Crystal & Space group & System & Method & Remark & Result \\
\hline
Hf2ScN & P63/mmc & on the lattice of Hf2InN & PET-OMat-S (machine-learned potential) & - & softest optical mode frequency at q = 0 (negative if unstable) 39.01 1/cm \\
dimanganese arsenide & P4/nmm & under uniaxial strain of +3% in the [100] direction, other dimensions fixed & r2SCAN & - & softest optical mode frequency at q = 0 (negative if unstable) 89.86 1/cm \\
thiophosphoryl trifluoride & Pmn2$_1$ & at 1 GPa & PBEsol+D3 & - & softest optical mode frequency at q = 0 (negative if unstable) 65.19 1/cm \\
Fe$_2$CoPb & F$\bar{4}$3m & - & PET-OMat-S (machine-learned potential) & - & softest optical mode frequency at q = 0 (negative if unstable) 145.3 1/cm \\
TiFeCoSi & F$\bar{4}$3m & under biaxial strain of +1.5% in the (001) plane, other dimensions fixed & PBEsol & - & softest optical mode frequency at q = 0 (negative if unstable) 226.2 1/cm \\
C15 TaV$_2$ & Fd$\bar{3}$m & under biaxial strain of +1.6% in the (111) plane, other dimensions fixed & HISS & - & softest optical mode frequency at q = 0 (negative if unstable) -137.1 1/cm \\
CuAgZnGeS$_4$ & I$\bar{4}$ & +2.25% shear, axes [110] and [001] & r2SCAN & - & softest optical mode frequency at q = 0 (negative if unstable) 57.67 1/cm \\
InAl$_4$AsSb$_4$ & R3m & - & SOGGA & - & softest optical mode frequency at q = 0 (negative if unstable) 28.22 1/cm \\
AgGaSiSe$_4$ & I$\bar{4}$ & lattice fixed to that of AgInSiSe$_4$ & r2SCAN & - & softest optical mode frequency at q = 0 (negative if unstable) 48.95 1/cm; mean electronic dielectric constant ε$_∞$ 6.694; static refractive index n(0) averaged over directions 2.587; n$_e$ − n$_o$ 0.045 \\
MgHg$_2$ZnTe$_4$ & R3m & - & PET-OMAD-S (machine-learned potential) & - & softest optical mode frequency at q = 0 (negative if unstable) 13.65 1/cm \\
PbSn$_4$S$_5$ & R$\bar{3}$m & - & r2SCAN & - & softest optical mode frequency at q = 0 (negative if unstable) -69.22 1/cm \\
V$_5$Si & R$\bar{3}$m & lattice fixed to that of Ti$_5$Si & HSE06 & doubtful: a control may not isolate what it is meant to, or may not be quite as described & softest optical mode frequency at q = 0 (negative if unstable) -59.49 1/cm \\
HfIr & P4/mmm & - & PBEsol & - & softest optical mode frequency at q = 0 (negative if unstable) 128.7 1/cm \\
ZrPd2Au & I4/mmm & at 10 GPa & PET-OMat-S (machine-learned potential) & - & softest optical mode frequency at q = 0 (negative if unstable) 129.9 1/cm \\
GaAl$_3$N$_3$P & Amm2 & at 6 GPa & r2SCAN & - & softest optical mode frequency at q = 0 (negative if unstable) 103.8 1/cm \\
Lu$_2$ScBiO$_6$ & R3 & - & MACE-MPA-0+D3(BJ) (machine-learned potential) & - & softest optical mode frequency at q = 0 (negative if unstable) 98.76 1/cm \\
NaCaYF$_6$ & P3 & - & PET-MAD-S 1.6 (machine-learned potential) & - & softest optical mode frequency at q = 0 (negative if unstable) 84.29 1/cm \\
Pd$_3$AgCu$_2$ & P$\bar{3}$m1 & - & EAM (force field) & - & softest optical mode frequency at q = 0 (negative if unstable) 42.91 1/cm \\
CsKMg2As2 & P4mm & - & PBEsol & - & softest optical mode frequency at q = 0 (negative if unstable) 67.50 1/cm \\
MgAl$_2$Se$_4$ & I$\bar{4}$2m & - & r2SCAN+D3(BJ)-ATM & - & softest optical mode frequency at q = 0 (negative if unstable) 93.73 1/cm; mean electronic dielectric constant ε$_∞$ 4.997; static refractive index n(0) averaged over directions 2.236; n$_e$ − n$_o$ -0.074 \\
Zr2AlC & R-3m & - & r2SCAN & - & softest optical mode frequency at q = 0 (negative if unstable) 174.2 1/cm \\
TiPdAu & I4mm & -1% biaxial strain in the (110) plane & PET-OMAD-S (machine-learned potential) & - & softest optical mode frequency at q = 0 (negative if unstable) 134.7 1/cm \\
CdLaYAl & F-43m & - & PBEsol & - & softest optical mode frequency at q = 0 (negative if unstable) 99.63 1/cm \\
Sc$_4$InAlN$_6$ & C2/m & - & PBEsol & - & softest optical mode frequency at q = 0 (negative if unstable) 145.9 1/cm; mean electronic dielectric constant ε$_∞$ 9.197; directionally averaged lattice thermal conductivity κ$_L$ at 300 K 8.603 W m⁻¹ K⁻¹; directionally averaged lattice thermal conductivity at 300 K without isotope scattering 8.607 W m⁻¹ K⁻¹; static refractive index n(0) averaged over directions 3.033 \\
Sc$_3$C$_2$ & R$\bar{3}$m & lattice fixed to that of Sc$_3$N$_2$ & r2SCAN & - & softest optical mode frequency at q = 0 (negative if unstable) 145.1 1/cm \\
TaNbSi$_3$As & Cm & lattice fixed to that of TaNbAsP$_3$ & MACE-MPA-0 (machine-learned potential) & - & softest optical mode frequency at q = 0 (negative if unstable) 73.63 1/cm \\
K$_2$NaInI$_4$ & P2/m & - & PET-OMAD-S (machine-learned potential) & - & softest optical mode frequency at q = 0 (negative if unstable) 22.19 1/cm \\
AuAsTe$_4$ & C2/m & uniaxially strained by -1.5% along [100] & MACE-MPA-0 (machine-learned potential) & - & softest optical mode frequency at q = 0 (negative if unstable) -36.08 1/cm \\
potassium hydrogen sulfide & I4/m & - & PBEsol & - & softest optical mode frequency at q = 0 (negative if unstable) 64.20 1/cm; mean electronic dielectric constant ε$_∞$ 3.589; static refractive index n(0) averaged over directions 1.895; n$_e$ − n$_o$ -0.136 \\
Zr$_2$Ge & P4/nmm & - & PET-MAD-S 1.6 (machine-learned potential) & - & softest optical mode frequency at q = 0 (negative if unstable) 96.00 1/cm \\
InGa$_5$ScSb$_7$ & R3m & - & r2SCAN & - & softest optical mode frequency at q = 0 (negative if unstable) 16.34 1/cm \\
K$_3$MgCuBiO$_6$ & C2 & - & PBEsol & - & softest optical mode frequency at q = 0 (negative if unstable) -91.33 1/cm \\